We ran DFT-PBEsol on a (010)-oriented slab of La$_2$YRhPd$_2$Sn$_3$ (about 13 Å thick ({10-10} on the underlying hexagonal axes), with Lu for the outermost La) and found that its mean distance to the nearest neighbour is 2.782 Å, its height between the outermost atoms is 11.03 Å and its distance from a replaced site to the nearest atom of the rest of the film is 2.678 Å.